Computed values

The (11-20) surface of CuPt-ordered InAlP2 in R3m (8.0 Å film) was studied in DFT (PBEsol), where its ionization potential (IP) equals 5.55 eV.

The (110) surface plane of tiemannite (HgSe) (8.7 Å film) was studied in DFT (PBEsol), where its ionization potential (IP) equals 5.29 eV. Experiment gives HgSe (F-43m) an ionisation energy of 5.8 eV (photoelectric threshold).

Within HSE06@PBE, a sheet of Mo2S3Se in C2/m (2 layers) is found to have an ionization potential (IP) of 5.85 eV.

Within DFT (PBEsol), the (100) surface of stishovite (SiO2) in P42/mnm (6.3 Å film) is found to have an ionization potential (IP) of 8.74 eV. Measurements on SiO2 (amorphous) find an ionisation energy of 9.4 eV.

The (100) surface plane of InGaAl2N4 in I-4, No. 82 (9.2 Å film) was studied in DFT (PBE), where its ionization potential (IP) equals 4.76 eV.

Within DFT (PBE), the (100) surface plane of HfVO4 in Cmmm, No. 65 (6.5 Å film) is found to have an ionization potential (IP) of 6.39 eV.

The (11-20) surface of Al2AsSb in R3m (6.3 Å film) was studied in LAK, where its ionization potential (IP) equals 5.26 eV.

Within DFT (PBEsol), the (11-20) surface plane of TlGaPAs in P3m1, No. 156 (6.1 Å film) is found to have an ionization potential (IP) of 5.17 eV.

A nanosheet of rhombohedral InSe (2 layers) was studied in HSE06@PBE, where its ionization potential (IP) equals 5.99 eV.

The (110) surface plane of Ca2SrPBi in P4/mmm, No. 123 (9.2 Å film) was studied in DFT (PBE), where its ionization potential (IP) equals 3.57 eV.

Within r2SCAN meta-GGA, the (11-20) surface of Si2CGe in P3m1 (6.8 Å film) is found to have an ionization potential (IP) of 4.62 eV.

Within DFT (PBE), the (100) surface plane of Zn5S2Se2Te in Imm2, No. 44 (4.0 Å film) is found to have an ionization potential (IP) of 5.07 eV.

Within DFT (PBE), the (10-10) surface plane of wurtzite BP (8.3 Å film) is found to have an ionization potential (IP) of 5.24 eV.

Within DFT (PBE), the (110) surface plane of beta-Li3Sb (6.9 Å film) is found to have an ionization potential (IP) of 4.08 eV. Experiment gives Li3Sb (α, Na3As type, P63/mmc) an ionisation energy of 3.9 eV (photoemissive threshold).

The (010) surface plane of Cd2Zn2Se3Te in Cm, No. 8 (4.2 Å film) was studied in DFT (PBEsol), where its ionization potential (IP) equals 5.83 eV.

The (001) surface plane of rock-salt YbS (11.3 Å film) was studied in HSEsol (remark: 4f levels left out), where its ionization potential (IP) equals 5.68 eV.

Within DFT-LDA, a nanosheet of rhombohedral CrCl3 (2 layers) is found to have an ionization potential (IP) of 6.64 eV.

Within PBE+D3(BJ), a sheet of Sb2Se2Te in R3m (2 layers) (remark: doubtful) is found to have an ionization potential (IP) of 5.39 eV.

Within DFT (PBEsol), the (010) surface plane of BiSbSeTe2 in Cm, No. 8 (8.5 Å film) is found to have an ionization potential (IP) of 4.74 eV.

The (11-20) surface plane of anti-CdCl2-type Cs2O (4.1 Å film) was studied in r2SCAN+D4, where its ionization potential (IP) equals 1.95 eV.

A (11-20) film of Ge3C (about 7 Å thick) was studied in DFT (PBE), where its ionization potential (IP) equals 4.48 eV.

A (110) thin film of GaSb (about 11 Å thick, with P for the outermost Sb) was studied in DFT (PBE), where its ionization potential (IP) equals 4.73 eV.

The (11-20) surface plane of ordered In0.4Al0.6As in R3m, No. 160 (8.3 Å film) was studied in r2SCAN meta-GGA, where its ionization potential (IP) equals 5.44 eV.

Within RPBE, the (11-20) surface plane of MgCd3SSe3 in R3m, No. 160 (4.2 Å film) is found to have an ionization potential (IP) of 5.88 eV.